First-principles data

When the intermediate in the aqueous oxidation of the Si-P bond of Si(OH)3-PH2 (a cluster model of phosphorus-doped silicon) by H2O2 (3 further explicit waters, etchant at 1 mol/L, multistep oxidation; at this point: adduct) is calculated with B3LYP-D4/C-PCM, the Si-P distance (bond to the leaving group) is 2.302 Å.